DFT results

water attack on SiH(GeH3)(OH)–H (molecular model of SiGe) with Si–H bond scission in the aqueous phase, in neat water with 3 additional explicit waters, associative route
functional: r²SCAN-D4/SMD//B3LYP-D4
remark: this method missed its lab check
Gibbs free energy of association of the separated reactants into the reactant complex at 25 °C: 11.6 kJ mol⁻¹
Gibbs energy change at 25 °C on going from the separated reactants to transition state 1 (Si-O formation accompanied by 2 H transfers): 71.1 kJ mol⁻¹
free energy of the adduct intermediate relative to the isolated reactants at 25 °C: 72.2 kJ mol⁻¹
ΔG_TS2 (Si-H breaking + H transfer, T = 25 °C, relative to the free reactants): 79.9 kJ mol⁻¹
ΔG_PC relative to isolated reactants (T = 25 °C): -73.5 kJ mol⁻¹